{"compound": "C30H30Gd2N2O16", "space_group": "P-1, No. 2", "method": "DFT-HSE06", "theoretical energy band gap [eV]": 4.4}
{"compound": "Ag6SeSF2", "space_group": "P1", "method": "GW (G₀W₀@r2SCAN)", "theoretical energy band gap [eV]": 1.4}